| Crystal | Case | Method | Si-Cl distance at the transition state (a bond that the reaction forms) [Å] | O-H distance at the transition state (a bond that the reaction forms) [Å] | Scissile Cl–H bond length in the transition structure [angstrom] | Scissile Si–O bond length in the transition structure [angstrom] | ν_imag(TS) (lower bound) [1/cm] |
|---|---|---|---|---|---|---|---|
| α-quartz SiO2(0001), fully dehydroxylated, Si–O–Si bridged | etch step (*O)SiF3 + HCl(g) → *OH + SiClF3(g) (HCl breaking the last Si-O back bond; once the site has reacted with 3 HF), in-plane cell area of 1.44 nm² | r2SCAN+rVV10 | 2.38 | 1.17 | 1.62 | 1.75 | 589 |